Computed values

[r²SCAN] BiIrSe [P21/c]: V/N = 21.8 A^3/atom
[r²SCAN] Zr₂FeP₂ [C2/m]: V/N = 16.2 A^3/atom
[r2SCAN+rVV10] NaLuHf₂O₆ [Pmc2₁]: V/N = 12.2 A^3/atom
[r²SCAN] Zr₂Bi [I4/mmm]: V/N = 23.9 A^3/atom